First-principles data

compound; system; method; remark; result
Si:Hf₀.₅Zr₀.₅O₂ in the antipolar Pbca phase, 3.12 cation% Si; fully relaxed Zr₁₆Hf₁₅SiO₆₄ supercell, one special quasi-random structure; r2SCAN+rVV10; -; "Q_Bader(Si), mean 3.27 e; Q_Bader(Hf), mean 2.73 e; Q_Bader(Zr), mean 2.69 e; Q_Bader(O), mean -1.36 e"
Si:ZrO₂ in the antipolar Pbca phase, 12.5 cation% Si; fully relaxed Zr₂₈Si₄O₆₄ supercell, one special quasi-random structure; r2SCAN+rVV10; -; "Q_Bader(Si), mean 3.29 e; Q_Bader(Zr), mean 2.69 e; Q_Bader(O), mean -1.38 e"
tetragonal (P42/nmc) Hf₀.₅Zr₀.₅O₂ doped with 6.25 at.% Si (cation basis); on a (001) polar-phase template at 0% epitaxial strain, in its own energetically favored orientation, one Hf₁₅Zr₁₅Si₂O₆₄ quasirandom configuration; r2SCAN+rVV10; the tetragonal cell is distorted, and is tetragonal only on average; "Q_Bader(Si), mean 3.31 e; Q_Bader(Hf), mean 2.73 e; Q_Bader(Zr), mean 2.69 e; Q_Bader(O), mean -1.38 e"
monoclinic ZrO₂ (P21/c) alloyed with Si at 6.25% of the metal sites; on a (111) polar-phase template at +1% epitaxial strain, in its own energetically favored orientation, one Zr₃₀Si₂O₆₄ quasirandom configuration; r2SCAN+rVV10; the monoclinic phase is strongly distorted; "Q_Bader(Si), mean 3.29 e; Q_Bader(Zr), mean 2.69 e; Q_Bader(O), mean -1.37 e"